First-principles data

compound, case, method, remark, "transition level below conduction band (+2/0, between each charge's most stable site) [eV]"
an O vacancy in amorphous In-Ga-Zn oxide (In:Ga:Zn = 2:1:1), 171-atom sample no. 7, HSE06 (relaxed in HSE06), a learned potential made the glass; not checked against measurements; the RPA puts such levels lower in energy, -0.23